Computed values

rhombohedral Sn3Si4Ge (space group R3) by optB86b-vdW (remark: doubtful: it includes the strain energy of another functional's geometry) → energy of mixing from Sn3Ge5 and Sn3Si5 in the R3 structure 11.06 meV/atom